DFT results

harmonic transition-state theory on r²SCAN+rVV10//rev-vdW-DF2 predicts that ring scission of cyclo[C(CHCH)CCCHCH]* giving the open chain CHCHCCHCHCC* on Al-terminated NiAl(100) (remark: the same calculation in rev-vdW-DF2 missed its lab check on barriers) has a log10 of the rate constant of the forward reaction in s⁻¹ at 200 °C of -5.9, a log10 of the rate constant of the forward reaction in s⁻¹ at 300 °C of -2.5, a log10 of the rate constant of the forward reaction in s⁻¹ at 400 °C of -0.2 and a base-10 logarithm of the reverse reaction rate constant in s⁻¹ at 300 °C of -1.2.

harmonic transition-state theory on optB88-vdW//rev-vdW-DF2 predicts that the reaction Al(EtCp)* → Al* + (EtCp)* on Al-terminated Ni2Al3(10-11) (remark: the same calculation in rev-vdW-DF2 missed its lab check on barriers; DFT didn't follow the whole path) has a log10 of the rate constant of the forward reaction in s⁻¹ at 200 °C of 6.5, a log10 of the rate constant of the forward reaction in s⁻¹ at 300 °C of 7.3, a log10 of the rate constant of the forward reaction in s⁻¹ at 400 °C of 7.9, a log10 of the reverse rate constant in s⁻¹ at 300 °C, per site at unit coverages of 1.4 and a log₁₀ of the surface reaction probability per collision from the gas phase at 300 °C of 0.0.

harmonic transition-state theory on optB88-vdW//rev-vdW-DF2 gives N₂H₄* decomposition to NH₂NH* and H* on the (111) face of iridium carrying 1.9 acetylacetonate groups per square nanometer (1.61 nm² cell, acac: acetylacetonate) (remark: the same calculation in rev-vdW-DF2 missed its lab check on clean surfaces' barriers) a log10 of the rate constant of the forward reaction in s⁻¹ at 200 °C of 5.8, a log10 of the rate constant of the forward reaction in s⁻¹ at 300 °C of 6.8, a log10 of the rate constant of the forward reaction in s⁻¹ at 400 °C of 7.6 and a log10 of the reverse rate constant in s⁻¹ at 300 °C, per site at unit coverages of 6.9.

harmonic transition-state theory on rev-vdW-DF2 predicts that the reaction Mo((CH3)3CN)2Cl2* → Mo((CH3)3CN)2Cl* + Cl* on Mo(110) precovered with 3.4 C2H5 per nm² (1.75 nm² cell) (remark: this method missed its lab check on clean surfaces' barriers; it may split as it lands; the saddle has no imaginary mode on a rigid slab; may be too fast, as any rise to the separated fragments isn't counted) has a log10 of the rate constant of the forward reaction in s⁻¹ at 200 °C of 11.2, a log10 of the rate constant of the forward reaction in s⁻¹ at 300 °C of 11.4 and a log10 of the rate constant of the forward reaction in s⁻¹ at 400 °C of 11.6.

harmonic transition-state theory on optB88-vdW//rev-vdW-DF2 gives the decomposition of surface-bound CH₃N(C)CH₂CH(CH₃)O to surface-bound CH₃N(C)CH₂C(CH₃)O and hydrogen adatom on Ni(111) (remark: the same calculation in rev-vdW-DF2 missed its lab check on barriers) a log10 of the rate constant of the forward reaction in s⁻¹ at 200 °C of 3.3, a log10 of the rate constant of the forward reaction in s⁻¹ at 300 °C of 5.2, a log10 of the rate constant of the forward reaction in s⁻¹ at 400 °C of 6.5 and a log10 of the reverse rate constant in s⁻¹ at 300 °C, per site at unit coverages of 7.3.

harmonic transition-state theory on rev-vdW-DF2 predicts that the reaction SiCl₃OH* → SiCl₃* + OH* on Si-terminated tetragonal WSi₂(112) precovered with 12.9 O per nm² (1.24 nm² cell) (remark: this method missed its lab check on clean surfaces' barriers; the surface itself rearranges; it may split as it lands; may include a further rebuilding of the surface; only an estimate, as no saddle converged) has a log10 of the rate constant of the forward reaction in s⁻¹ at 200 °C of -5.6, a log10 of the rate constant of the forward reaction in s⁻¹ at 300 °C of -2.2 and a log10 of the rate constant of the forward reaction in s⁻¹ at 400 °C of 0.2.

harmonic transition-state theory on rev-vdW-DF2 gives the reaction Si3H8* → SiH3SiHSiH3* + H* on Si-terminated CoSi2(111) precovered with 3.4 acac per nm² (1.49 nm² cell, acac: acetylacetonate) (remark: this method missed its lab check on clean surfaces' barriers; the layer has a lower arrangement that the search missed; the barrier may be too high, as the path starts above the reactants' lowest state; the surface itself rearranges; the layer rearranges into a higher form than its reference, and a lower one may exist; the barrier may be too low, as DFT didn't follow the whole path) a log10 of the rate constant of the forward reaction in s⁻¹ at 200 °C of 2.4, a log10 of the rate constant of the forward reaction in s⁻¹ at 300 °C of 3.9, a log10 of the rate constant of the forward reaction in s⁻¹ at 400 °C of 5.0 and a log10 of the reactive sticking coefficient at 300 °C, neglecting site blocking by the layer of -9.7.

harmonic transition-state theory on RPBE//rev-vdW-DF2 gives the dissociation of adsorbed SiC(CH₃)(NCH₃)₂ into adsorbed N,N'-dimethylacetamidinate and Si on Co(0001) (Me-amd: N,N'-dimethylacetamidinate) (remark: no saddle was found on the path) a log10 of the rate constant of the forward reaction in s⁻¹ at 200 °C of 13.0, a log10 of the rate constant of the forward reaction in s⁻¹ at 300 °C of 13.1, a log10 of the rate constant of the forward reaction in s⁻¹ at 400 °C of 13.1 and a log10 of the reverse rate constant in s⁻¹ at 300 °C, per site at unit coverages of 2.3.